Computed values

rhombohedral dysprosium oxyfluoride; r2SCANh (remark: 4f levels left out); computed least direct gap 6.41 eV; computed band gap with spin-orbit coupling 6.38 eV
tetragonal Zr2As3Se(110) surface [P4mm]; PBEsol; surface energy 0.92 J/m²
monoclinic Ta2O13Se4 [Pc]; HSE06; computed least direct gap 4.12 eV
trigonal IrFeSrO6 [P312]; Meep, on r2SCAN with the gap of HSE06; wire-grid extinction ratio at 248 nm 12.2 dB; wire-grid transmittance at 248 nm 49 %
tetragonal Zn2CuMo [P4/mmm]; r2SCAN; volume 13.6 Å³ per atom
Ni2Co(PO4)2 [P21]; r2SCAN+U; shear modulus 57 GPa; Young's modulus 145 GPa
monoclinic InMgCuTe3 [Cm]; r2SCAN+rVV10; lattice thermal conductivity in its best direction at 300 K by the Boltzmann equation in r2SCAN 7.20 W/(m K)
hexagonal Lu6Ca2SrO12 [P-6]; r2SCAN; bulk modulus 134 GPa
tetragonal YTOS (Y2Ti2O5S2) [I4/mmm]; a fit to the RPA's screening (on r2SCAN's bands); inverse range of the screening 1.35 Å⁻¹
MgZn4O5 [Cmc21]; an optimally tuned hybrid (PBE-based, with a spin-orbit correction); computed excess of the least direct gap over the band gap, by the optimally tuned hybrid 0.00 eV
Sc2S3 [Fddd], temperature: 300; r2SCAN; lattice thermal conductivity in its best direction at 300 K by the Boltzmann equation in r2SCAN 5.49 W/(m K); mean lattice thermal conductivity with one isotope of each element at 300 K by the Boltzmann equation in r2SCAN 5.33 W/(m K); share of the heat-carrying phonons' scattering that is by four-phonon collisions in r2SCAN at 300 K 3.61 %; free path beyond which half of the heat is carried at 300 K by the Boltzmann equation in r2SCAN 60.0 nm; lattice thermal conductivity along a at 300 K by the Boltzmann equation in r2SCAN 5.33 W/(m K); lattice thermal conductivity along b at 300 K by the Boltzmann equation in r2SCAN 5.49 W/(m K)
trigonal ZrCaTeO6 [P312]; DD-RSH-CAM with spin-orbit coupling; computed excess of the least direct gap over the band gap by DD-RSH-CAM 0.18 eV
zinc blende aluminum nitride, carriers: holes; HSE06; hole mass in HSE06, in the lightest direction 1.39 mₑ; hole mass in HSE06, in the heaviest direction 1.39 mₑ; assured density-of-states mass of the holes in HSE06 5.14 mₑ; complexity factor of the holes in HSE06 11.5; assured complexity factor of the holes in HSE06 7.1; least vertical distance from the holes' band to the next, near its edge, in HSE06 0.00 eV
spinel CoNi2O4 [Fd-3m], wavelength: 633, thickness: 10; r2SCAN; reflectance at 633 nm 30 %; plasmonic quality −ε1/ε2 at 633 nm 0.00; lightness L* 60; redness a* 5; yellowness b* -3; chroma C* 5
Ti2VMo2 [R-3m]; r2SCAN+rVV10; computed band gap 0.00 eV
KNaGeO3 [Pna21]; r2SCAN; magnetic moment 0.00 μB per atom